* gaseous H2Se, name: hydrogen selenide: ωB97M-V without VV10//ωB97X-D3(BJ) dipole moment 0.62 D
* the gas-phase dissociative electron attachment e⁻ + ZnEt2(SMe2) → ZnEt(SMe2) + C2H5⁻: B2GP-PLYP-D3(BJ)//ωB97X-D3(BJ) (remark: not checked against measurements) thermochemical threshold energy at 0 K 3.16 eV